DFT results

Formula  Case  Functional  Remark  ε_vert(-1→-2) − E_VBM(GaAs) [eV]  Ionic relaxation energy in charge state -2 after a vertical transition from charge state -1 [eV]  ε_vert(-2→-1) − E_VBM(GaAs) [eV]  Ionic relaxation energy in charge state -1 after a vertical transition from charge state -2 [eV]  Mass-weighted displacement ΔQ between charge states -1 and -2 [amu^½ Å]
As-on-Ga substitution close to the HfO2/GaAs(110) heterointerface  distance 7.1 Å into GaAs from interface 2, (110) lower face of GaAs meeting HfO2, site coordinated by 4 As  DFT-HSE06  one site in one model; one charge is only metastable; this method missed its lab check; includes rebonding  1.88  0.54  0.70  0.65  19.6